Computed values

reaction HCOOH* → HCO* + OH* on Ru(10-15) precovered with 0.6 cymene per nm², 1.69 nm² cell, cymene: p-cymene
functional: r2SCAN+rVV10//rev-vdW-DF2
remark: the same calculation in rev-vdW-DF2 missed its lab check on clean surfaces' barriers; the search may have missed a lower arrangement of the layer; the clean surface's value is doubtful; the clean surface's cell may differ in width
energy of the transition state less that on the clean surface, both relative to the gas: 0.05 eV

reaction MoH2Cp2* → MoH2(cyclo[CCHCHCHCH])(Cp)* + H* on Mo(110) precovered with 11.4 NH per nm², 1.75 nm² cell
functional: r2SCAN+rVV10//rev-vdW-DF2
remark: the same calculation in rev-vdW-DF2 missed its lab check on clean surfaces' barriers; the layer rearranges into a higher form than its reference, and a lower one may exist; the barrier may be too low, as DFT didn't follow the whole path; it binds differently on the clean surface
energy of the transition state less that on the clean surface, both relative to the gas: 4.62 eV